Computed values

According to PBEsol+SOC, CoIr5Ni3 (P31m) has a net magnetic moment of 0.24 μB/atom.